## monoclinic MgCdHg2Te4 [#8]
GGA-PBEsol results
VRH shear modulus G: 13.06 GPa
Young's modulus (Voigt–Reuss–Hill average): 35.34 GPa
Poisson's ratio from the Hill-averaged bulk and shear moduli: 0.353
speed of sound (longitudinal, polycrystalline): 3.001 km/s
v_t (polycrystal): 1.431 km/s
Debye temperature from elastic constants: 147.8 K

## orthorhombic Cs2CuAuO4 [#38]
GGA-PBEsol results
hole effective mass (harmonic mean over directions): 1.974 mₑ
VRH shear modulus G: 11.71 GPa
Young's modulus (Voigt–Reuss–Hill average): 31.29 GPa
Poisson's ratio from the Hill-averaged bulk and shear moduli: 0.336
speed of sound (longitudinal, polycrystalline): 2.977 km/s

## trigonal InAl3P4 [#156]
PET-OMat-S (machine-learned potential) results
lowest q = 0 optical phonon frequency ν_opt (minus sign if imaginary): 58.54 cm-1

## tetragonal Ag2CuSbSe4 [#82], fixed Ag2CuPSe4 cell
HSE results
theoretical bandgap energy: 0.53 eV

## cubic TiAgZn2 [#225], fixed ZrAgZn2 cell
mBEEF results
theoretical bandgap energy: 0.00 eV

## trigonal TaSi5C6 [#156]
r²SCAN results
mean atomic volume: 11.0 Å³/atom

## monoclinic BiSbSTe2 [#12]
rVV10 results
mean atomic volume: 32.4 Å³/atom

## PbO2 [I41/amd], +1.5% biaxial strain in the (100) plane
HSE results
theoretical minimum direct band gap: 1.139 eV

## tetragonal MgZn4Se5 [#82]
HLE16 results
theoretical bandgap energy: 2.85 eV

## tetragonal GdIr2Si2 [#139], +1% isotropic strain within the (001) plane
MGGAC results
magnetization M: 0.00 μ_B/atom

## tetragonal Ag2ZnSiTe4 [#82]
MS0 results
conduction-band effective mass: 0.10 mₑ

## triclinic Y2AlInBr8 [#2]
SCAN results
remark: doubtful: it includes the strain energy of another functional's geometry
formation energy per atom: -1.66 eV per atom